Q: What does r2SCAN meta-GGA give for the interface of fcc Cu(111) with overlying hcp Ru(0001) (layer sequence from the bottom, lattice-matched with 13:12 surface cells, maximum strain of 1.4%, close-packed rows rotated 16° from the crystal below, about 25% of atoms randomly exchanged between the two boundary planes, most stable of 3 small samples) (remark: the mixing is imposed, and needn't be stable)?
A: The shortest distance from Cu atoms in the lower slab to Ru atoms in the upper slab is 2.47 angstrom.

Task: estimate the r2SCAN meta-GGA result for Cu at the (11-22)[1-100] symmetric tilt grain boundary in hcp Ru (substituting for Ru, 1.06 solute atoms per nm²).
Answer: minimum Cu-Ru distance 2.52 angstrom, copper solute charge by Bader partitioning 0.05 e and solute-induced expansion normal to the boundary (relative to the clean boundary) -0.01 angstrom